First-principles data

Q: What does HSE06+BSE give for Y2Ga4ScAlN8 [Amm2]?
A: The reflectance at 589 nm is 19.88 % and the refractive index at 589 nm is 2.609.

Task: estimate the r²SCAN result for barium cobalt silicide (BaCo2Si) [No. 59].
Answer: density of states within about 0.2 eV of the Fermi level 0.352 states/eV per atom, spin polarisation near the Fermi level 13.10 % and largest spin moment on one atom 1.619 μB

Task: estimate the LDA+SOC result for Ti5Fe4Au [P4/mmm].
Answer: density of states within about 0.2 eV of the Fermi level 0.515 states/eV per atom

Task: estimate the PBEsol result for niobium aluminum nitride (Nb3AlN2) [No. 194].
Answer: lowest optical phonon at the zone centre (negative if imaginary) 58.54 cm⁻¹

Q: What does PBEsol give for Fe3B [I-42m] (+3% biaxial strain in the (001) plane, other dimensions held)?
A: The net magnetic moment is 1.41 μB/atom.

Task: estimate the PBEsol result for the Pt-Pd-Al compound PtPd2Al [No. 69] (-2% uniaxial deformation along [100]).
Answer: volume 14.4 Å³/atom

Task: estimate the PBEsol result for magnesium zinc oxide (MgZnO2) [No. 12].
Answer: volume 9.5 Å³/atom

Task: estimate the r²SCAN result for In4P2BiSb [No. 25] (-1% uniaxial deformation along [100]).
Answer: computed band gap 0.00 eV

Q: What does WC give for the Co-Al compound Co7Al [No. 225]?
A: The net magnetic moment is 1.27 μB/atom.

Q: What does PBEsol+DMFT give for manganese niobium platinum carbide (Mn4NbPtC2) [No. 71]?
A: The largest lasting moment of a d shell in the paramagnet is 0.588 μB, the largest instantaneous moment of a d shell is 2.041 μB and the mass enhancement of the quasiparticles is 1.626.

Task: estimate the r²SCAN result for PbGe3O8 [No. 12] (+1.6% uniaxial deformation along [010]).
Answer: volume 10.4 Å³/atom

Q: What does SevenNet-l3i5+D3(BJ) (machine-learned potential) give for CdTe2O5 [No. 15]?
A: The lowest optical phonon at the zone centre (negative if imaginary) is 40.41 cm⁻¹.

Task: estimate the r²SCAN result for Mg2GeSiN4 [No. 121].
Answer: density 3.864 g/cm³, mean distance to the nearest neighbour 1.853 Å, lattice constant a 4.318 Å, lattice constant c 9.466 Å and mean distance from the Mg site to its 4 nearest neighbours 2.040 Å

Task: estimate the PBEsol result for SnGeO4 [No. 82].
Answer: shear modulus (Hill average) 9.14 GPa, Young's modulus (Hill average) 23.61 GPa, elastic constant C11 42.61 GPa, elastic constant C12 -0.06 GPa and elastic constant C13 15.47 GPa

Task: estimate the PBEsol result for the Cr-Fe-Pt compound CrFePt6 [No. 123].
Answer: net magnetic moment 0.88 μB/atom

Q: What does EAM (force field) give for the Au-Al compound Au7Al [No. 139]?
A: The shear modulus (Hill average) is 26.37 GPa, the Young's modulus (Hill average) is 74.70 GPa, the elastic constant C11 is 168.6 GPa, the elastic constant C12 is 138.7 GPa, the elastic constant C13 is 139.5 GPa and the elastic constant C33 is 168.9 GPa.

Task: estimate the PBEsol result for the Hf-Ru-Li compound Hf4Ru5Li [No. 123].
Answer: formation energy -0.50 eV/atom

Q: What does r²SCAN give for the Cu-Au-Sn compound Cu4AuSn [No. 5]?
A: The lattice constant a is 8.060 Å, the lattice constant b is 4.741 Å, the lattice constant c is 5.250 Å, the density is 11.10 g/cm³, the mean distance to the nearest neighbour is 2.626 Å and the β of the conventional cell is 121.8 °.

Task: estimate the r²SCAN+D3(BJ) result for CdI2-type hafnium diselenide.
Answer: elastic constant C33 37.49 GPa, elastic constant C44 10.93 GPa and Poisson's ratio (Hill average) 0.214

Q: What does r²SCAN give for cesium yttrium scandium sulfide (Cs2YScS4) [No. 164]?
A: The formation energy is -2.06 eV/atom.

Task: estimate the r²SCAN result for the Ta-Co compound TaCo [No. 123].
Answer: bulk modulus 240 GPa

Q: What does r²SCAN give for hafnium tungsten oxide (HfWO5) [No. 12] (uniaxial ε_[001] = +1%, ε_⊥ = 0)?
A: The mean distance to the nearest neighbour is 1.890 Å, the shortest distance from O to its first shell of neighbours is 1.846 Å and the longest distance from O to its first shell of neighbours is 2.273 Å.

Task: estimate the PBEsol result for yttrium cobalt tungsten oxide (Y2CoWO6) [No. 148] (non-spin-polarized).
Answer: computed band gap 0.00 eV

Task: estimate the r²SCAN result for rhodium telluride (Rh3Te4) [No. 12] (at the lattice parameters of Ti3Te4).
Answer: mean distance to the nearest neighbour 2.684 Å and mean distance from the Rh site to its first shell of neighbours 2.992 Å